Computed values

With DFT-r2SCAN, we obtain for ZnInSn [F-43m, cubic] (remark: doubtful) an electronic density of states near the Fermi level (within about 0.2 eV) of 0.461 states/eV per atom and a Fermi velocity averaged over the Fermi surface of 11.58 10⁵ m/s.
With DFT-HSE06, we obtain for Pt4Zn2CdAl [Amm2] a ΔE_mix vs. I4/mmm Pt₄Zn₃Al and I4/mmm Pt₄Cd₃Al of 38.25 meV per atom.
With DFT-r2SCAN, we obtain for a (11-20)-oriented surface of cesium hexafluoroiodate(V) [R-3, rhombohedral] (12.2 Å thick layer) a conduction band minimum below the vacuum level of 3.33 eV.
Calculations on the ilmenite-type sodium manganese trichloride (10-11) surface (10.8 Å thick layer) with DFT-r2SCAN yield an E_vac − E_VBM of 5.87 eV.
Calculations on a (11-20) surface slab of BaGeAs (roughly 9 Å in thickness, outermost As sites occupied by Al) with DFT-HSE06 yield a WF of 3.35 eV.
With r²SCAN+D3(BJ)-ATM, we obtain for a free-standing 2D crystal of Ta₂Te₃ [C2/m, monoclinic] (1L) a WF of 4.74 eV.
With r²SCAN+rVV10, we obtain for the K₂CuVSe₄ (100) surface [Fddd, orthorhombic] (5.5 Å thick layer) a conduction band minimum below the vacuum level of 3.68 eV.
With r²SCAN+D3(BJ), we obtain for NaAgTeI₆ [R3, rhombohedral] a formation enthalpy of -0.72 eV atom⁻¹.
With DFT-PBEsol, we obtain for Zn substituting for As in Zr4C2SbAs [P-6m2] (1 in 4) a ΔE_sub of 2.22 eV.
With DFT-HSE06, we obtain for a neutral vacant Ni site (site 2 of 8) in gamma-Ni₃₁Si₁₂ (supercell size: 43 atoms) an electronic density of states near the Fermi level (within about 0.4 eV) of 0.390 states/eV per atom.
Calculations on Cd on the Ge site in Fe₁₃Ge₃ [Pm-3m, cubic] (1-in-6 replacement) with DFT-PBEsol yield a ΔE_sub of 2.25 eV.
Calculations on a neutral In-on-Cu antisite (site 2 of 4) in HfCu8In3 [P1] (36-atom cell) with r²SCAN+SOC yield an electronic density of states near the Fermi level (within about 0.4 eV) of 0.313 states/eV per atom.
With optB88-vdW, we obtain for Pt on the Ta site in cubic Laves phase TaCr₂ (1-in-8 replacement) an electronic density of states near the Fermi level (within about 0.4 eV) of 1.043 states/eV per atom.
Calculations on a neutral vacant Sn site in MgZn₃Sn₂O₈ [C2/m, monoclinic] (pure-element reservoirs, 28-atom supercell) with DFT-HSE06 (remark: doubtful: it includes the strain energy of another functional's geometry) yield an energy of formation of 11.07 eV.
With PET-MAD-S 1.6+D3(BJ) (machine-learned potential), we obtain for Cd₂SiGePAs₃ [P1, triclinic] a transverse sound velocity vt of the polycrystalline aggregate of 2.522 km s⁻¹ and a θD^el of 292.6 K.
With EAM (force field), we obtain for the Ti₂MoCu (110) surface [Fm-3m, cubic] (8.7 Å thick layer) a surface energy per unit area of 1.59 J m-2.
Calculations on NbTi2SnS8 [C2] with v2-sregTM yield an electronic density of states near the Fermi level (within about 0.4 eV) of 0.347 states/eV per atom.
With vdW-DF-cx, we obtain for the Y₂Sc₃GaN₆ (100) surface [C2/m, monoclinic] (13.7 Å thick layer) a conduction band minimum below the vacuum level of 2.47 eV.
With DFT (LDA), we obtain for the (100) surface of K2NiF4-type Ca2SiO4 [I4/mmm] (7.1 Å film) an E_vac − E_VBM of 4.19 eV.
With DFT-HSE06, we obtain for Sb on the S site (site 1 of 3) in Cd₂Zn₄S₃Se₃ [P3m1, trigonal] (1-in-12 replacement) (remark: doubtful) a theoretical maximum bandgap in the neighbourhood of the Fermi energy of 1.337 eV, a net μ_spin per cell of 0.000 μ_B and a largest atomic spin magnetic moment of 0.000 μ_B.
Calculations on a neutral C interstitial in Pd3Al [I4/mcm] (32-atom cell) with MS-PBEl yield an electronic density of states near the Fermi level (within about 0.4 eV) of 0.414 states/eV per atom.
Calculations on the (101) surface of Ag9Cu [P4/mmm] (8.5 Å film) with DFT-PBEsol yield an electronic density of states near the Fermi level (within about 0.2 eV) of 0.309 states/eV per atom.
Calculations on the (0001) surface of CrCo3 [P63/mmc] (3.9 Å film) with MEAM (force field) yield a surface energy per unit area of 1.84 J m-2.
With PBEsol+DMFT, we obtain for MnFe₄Co [P3m1, trigonal] a largest long-lived d-shell local moment in the paramagnetic state of 0.450 μ_B, a largest unscreened (instantaneous) d-shell local moment of 2.035 μ_B and a mass enhancement factor of 1.566.
With PET-MAD-S 1.6 (machine-learned potential), we obtain for Na₃BaSr₂AsSb₂ [Amm2, orthorhombic] a compression modulus of 30 GPa.
With HISS, we obtain for EuCo₂P₂ [I4/mmm, tetragonal] a net spin moment of 1.75 μB/atom.
With DFT-PBEsol, we obtain for Pb₅SnS₆ [P2/m, monoclinic] a formation enthalpy of -0.54 eV atom⁻¹.
Calculations on the Mg₄La₂PtAg (110) surface [Amm2, orthorhombic] (5.8 Å thick layer) with DFT-r2SCAN yield a WF of 3.43 eV.
With r²SCAN+SOC, we obtain for the Ba₆Mg₅Ag (010) surface [Cmmm, orthorhombic] (9.0 Å thick layer) (remark: doubtful: it includes the strain energy of another functional's geometry) a surface energy per unit area of 0.49 J m-2.
With r²SCAN-L, we obtain for NbSn₂Se₃S₃ [Cm, monoclinic] an electronic density of states near the Fermi level (within about 0.4 eV) of 0.266 states/eV per atom.
With HSEsol, we obtain for the Ru₂Co₃Ni (11-20) surface [P3m1, trigonal] (5.2 Å thick layer) a largest atomic spin magnetic moment of 2.134 μ_B.
With PET-OMat-S (machine-learned potential), we obtain for Nb on the Zr site (3-fold site) in Zr₃GeN₂ [P6₃/mmc, hexagonal] (1-in-18 replacement) a ΔE_sub of 1.02 eV.